DFT results

Calculations on the (11-20) face of Ga2NP [P3m1] (t_film = 3.6 Å) with PBE yield a valence band maximum below the vacuum level of 5.43 eV.
With PBEsol, we obtain for the (110) face of zincblende gallium phosphide (t_film = 11.5 Å) a valence band maximum below the vacuum level of 5.31 eV. Experiment gives it an ionisation energy of 5.98 eV (single crystal, (110) face, 1x1 surface).
Calculations on the (11-20) face of CaCd2As2 [P-3m1] (t_film = 6.7 Å) with HSE06@PBE yield a valence band maximum below the vacuum level of 4.71 eV.
Calculations on the (11-20) surface of Mg2AsI [P3m1] (8.2 Å film) with HSE06@PBE yield a valence band maximum below the vacuum level of 5.32 eV.
Calculations on an ultrathin sheet of In2O2ClBr [Pmm2] (1L) with PBE+D3(BJ) (remark: doubtful) yield a valence band maximum below the vacuum level of 7.41 eV.
With PBEsol, we obtain for the (11-20) face of CuPt-ordered In0.5Ga0.5Sb [R3m] (t_film = 4.5 Å) a valence band maximum below the vacuum level of 4.84 eV.
With PBE+D3, we obtain for the (11-20) face of ordered AlP0.5As0.5 [R3m] (t_film = 3.9 Å) a valence band maximum below the vacuum level of 5.82 eV.
Calculations on an ultrathin sheet of ordered InTe0.5Se0.5 [Cm] (2L) with PBE+D3(BJ) (remark: doubtful) yield a valence band maximum below the vacuum level of 5.15 eV.
Calculations on the (11-20) face of Ga2AlP2Sb [P3m1] (t_film = 4.1 Å) with HSE06 yield a valence band maximum below the vacuum level of 5.91 eV.
Calculations on the (110) face of zincblende aluminum arsenide (t_film = 10.1 Å) with HSEsol yield a valence band maximum below the vacuum level of 5.84 eV. As measured, AlAs (F-43m) has an ionisation energy of 6 eV.
Calculations on the (100) face of FeAlF5 [Immm] (t_film = 7.2 Å) with RPBE yield a valence band maximum below the vacuum level of 3.96 eV.
Calculations on the (11-20) surface of Ca2SbCl [P3m1] (9.2 Å film) with HSE06@PBE yield a valence band maximum below the vacuum level of 4.37 eV.
Calculations on the (001) face of sellaite (magnesium fluoride) (t_film = 6.2 Å) with revTPSS yield a valence band maximum below the vacuum level of 8.33 eV.
With PBEsol, we obtain for the (010) surface of Sc3Al2N5 [Immm] (4.4 Å film) a valence band maximum below the vacuum level of 3.80 eV.
Calculations on the (110) surface of zinc-blende TiC [F-43m] (8.3 Å film) with PBE yield a valence band maximum below the vacuum level of 3.40 eV.
With HSE06, we obtain for the (11-20) face of ordered HgSe0.5Te0.5 [P3m1] (t_film = 11.2 Å) a valence band maximum below the vacuum level of 5.53 eV.